First-principles data

| Crystal | Case | Theory | Remark | Result |
|---|---|---|---|---|
| gaseous MoH2F3⁻ | triplet, anion of: trifluorodihydridomolybdenum | ωB97X-D3(BJ) | - | shortest Mo-H distance (center to ligand) 1.672 Å; longest Mo-H distance (center to ligand) 1.753 Å; shortest Mo-F distance (center to ligand) 1.922 Å; longest Mo-F distance (center to ligand) 1.968 Å; smallest F-Mo-F angle 91 degrees; largest F-Mo-F angle 171 degrees |
| gaseous MoH2Cl2⁺ | quartet, rearranged, cation of: dichlorodihydridomolybdenum | ωB97X-D3(BJ) | a ground state's spin is unsure | shortest Mo-H distance 1.989 Å; shortest Mo-Cl distance 2.182 Å |